Calculated properties

When the 96 O atoms in a-InGaZnO4 (non-defective cell, melt-quench realization 7) is calculated with r²SCAN (remark: not checked against measurements; a learned potential made the glass), the initial-state O 1s core-electron binding energy (CEBE) relative to the mean of all O atoms, averaged across the 3 with bonds to 3 In and 1 Zn is 0.10 eV, the initial-state O 1s core-electron binding energy (CEBE) relative to the mean of all O atoms, averaged across the 8 with bonds to 1 In and 2 Ga is -0.04 eV, the mean deviation of the initial-state 1s binding energy from the all-oxygen average for the 4 oxygen atoms bonded to 1 In, 2 Ga and 1 Zn is 0.23 eV, the mean deviation of the initial-state 1s binding energy from the all-oxygen average for the 10 oxygen atoms bonded to 1 In, 1 Ga and 1 Zn is -0.33 eV, the mean deviation of the initial-state 1s binding energy from the all-oxygen average for the 17 oxygen atoms bonded to 1 In, 1 Ga and 2 Zn is 0.01 eV and the initial-state O 1s core-electron binding energy (CEBE) relative to the mean of all O atoms, averaged across the 3 with bonds to 1 In and 2 Zn is -0.59 eV.